Crystal & Theory & Remark & Result \\
\hline
cyclo[C(CH₃)(SiH₃)CHCHCHCH] species on Si-terminated ZrSi₂(021) (indexed in the c < a < b cell) & rev-vdW-DF2 & - & length of the C–Si bond in the adsorbed state 1.96 Å; length of the longest Si-H bond within the adsorbed species 1.66 Å \\
cyclo-C(CH₃)(NCH₃)N(CH₃)SiH adsorption structure on Ni(111) & rev-vdW-DF2 & some starts fell apart, so it may be short-lived & length of the C–Si bond in the adsorbed state 2.38 Å; length of the Si–H bond in the adsorbed state 1.77 Å; length of the Si–N bond in the adsorbed state 1.71 Å \\